Simulation summary

We ran r2SCAN+rVV10 on the (001) surface plane of InAsTe<sub>3</sub> (#14) and found that its E<sub>surf</sub> is 0.15 J m⁻². When the (001) surface of LiAg7 (P4/mmm) is calculated with r2SCAN meta-GGA, the E<sub>surf</sub> is 0.97 J m⁻².